First-principles data

Task: estimate the LDA result for MoReS₄ in P-6m2.
Answer: electronic density of states near the Fermi level (within about 0.2 eV) 0.609 states/eV per atom and largest single-site spin moment (m_max) 0.000 μB